## Ni3Zn2Sn2 (C2/m)
PET-OMat-S (machine-learned potential) results
softest optical mode frequency at q = 0 (negative if unstable): 75.47 cm-1

## SnSi5C2 (Cm)
PET-OMAD-S (machine-learned potential) results
softest optical mode frequency at q = 0 (negative if unstable): 91.65 cm-1

## PdNiAlBi (Pmn2_1)
PET-OMat-S (machine-learned potential) results
softest optical mode frequency at q = 0 (negative if unstable): 63.18 cm-1

## Zn3STe2 (I-4m2)
SevenNet-l3i5 (machine-learned potential) results
softest optical mode frequency at q = 0 (negative if unstable): 50.89 cm-1

## YSc2InN4 (C2/m)
PET-MAD-S 1.6+D3(BJ) (machine-learned potential) results
softest optical mode frequency at q = 0 (negative if unstable): 131.1 cm-1

## beta-Sn3N4
DFT-PBE results
softest optical mode frequency at q = 0 (negative if unstable): 54.90 cm-1

## RuFe2 (Fmmm)
DFT-PBE results
softest optical mode frequency at q = 0 (negative if unstable): 73.31 cm-1

## GeBi2Se2Te2 (R-3m)
DFT-PBEsol results
softest optical mode frequency at q = 0 (negative if unstable): 35.36 cm-1

## GaAl3AsSb3 (R3m)
DFT-PBE results
softest optical mode frequency at q = 0 (negative if unstable): 41.83 cm-1

## Pb5S4Se (R-3m)
MACE-MPA-0 (machine-learned potential) results
softest optical mode frequency at q = 0 (negative if unstable): 17.90 cm-1

## CoCu4 (C2/m)
PET-OMat-S (machine-learned potential) results
softest optical mode frequency at q = 0 (negative if unstable): 133.5 cm-1

## In4GaSb5 (R3m)
PET-OMAD-S (machine-learned potential) results
softest optical mode frequency at q = 0 (negative if unstable): 25.86 cm-1

## PdAu4 (C2/m)
PET-OMat-S (machine-learned potential) results
softest optical mode frequency at q = 0 (negative if unstable): 67.73 cm-1

## ZrSnS4 (P2/m)
r2SCAN+D3(BJ) results
softest optical mode frequency at q = 0 (negative if unstable): 45.15 cm-1

## CdCuSe2 (R3m)
DFT-PBE results
softest optical mode frequency at q = 0 (negative if unstable): 37.25 cm-1

## Hf5NbC6 (C2/m)
DFT-PBE results
softest optical mode frequency at q = 0 (negative if unstable): 133.2 cm-1

## In2Hf2O7 (C2/m)
SevenNet-l3i5 (machine-learned potential) results
softest optical mode frequency at q = 0 (negative if unstable): 44.14 cm-1

## CsRbGa2S4 (C2)
DFT-PBE results
softest optical mode frequency at q = 0 (negative if unstable): 18.48 cm-1
mean clamped-ion dielectric constant: 3.667

## Mg2Cd2HgS5 (R3m)
DFT-PBEsol results
softest optical mode frequency at q = 0 (negative if unstable): 24.04 cm-1

## RuNiGeSi (P2_1)
PET-OMat-S (machine-learned potential) results
softest optical mode frequency at q = 0 (negative if unstable): 110.1 cm-1

## In3GaSe4 (Cm)
MACE-MPA-0+D3(BJ) (machine-learned potential) results
softest optical mode frequency at q = 0 (negative if unstable): 45.36 cm-1

## MoGeSi (Fdd2)
PET-MAD-S 1.6 (machine-learned potential) results
softest optical mode frequency at q = 0 (negative if unstable): 144.4 cm-1

## HfTi2N3 (I4/mmm)
DFT-PBEsol results
softest optical mode frequency at q = 0 (negative if unstable): 162.8 cm-1

## MgCd2HgSe4 (Cm)
DFT-PBEsol results
softest optical mode frequency at q = 0 (negative if unstable): 25.04 cm-1

## Li5Al4 (P-3m1)
DFT-PBE results
softest optical mode frequency at q = 0 (negative if unstable): 114.3 cm-1

## In3NPSb (P3m1)
PET-OMAD-S (machine-learned potential) results
softest optical mode frequency at q = 0 (negative if unstable): 33.80 cm-1

## Au2CuSn3 (R-3c)
PET-OMAD-S (machine-learned potential) results
softest optical mode frequency at q = 0 (negative if unstable): 50.64 cm-1

## Sn2CGe (R3m)
DFT (LDA) results
softest optical mode frequency at q = 0 (negative if unstable): 60.64 cm-1

## SnPtSe4 (Imma)
DFT-PBE results
softest optical mode frequency at q = 0 (negative if unstable): 55.27 cm-1

## Ba2AlAs (Amm2)
SevenNet-l3i5 (machine-learned potential) results
softest optical mode frequency at q = 0 (negative if unstable): 58.41 cm-1

## PtCu4 (R-3m)
MEAM (force field) results
softest optical mode frequency at q = 0 (negative if unstable): 51.77 cm-1

## Y2HfSiO7 (Cm)
MACE-MPA-0 (machine-learned potential) results
softest optical mode frequency at q = 0 (negative if unstable): 89.55 cm-1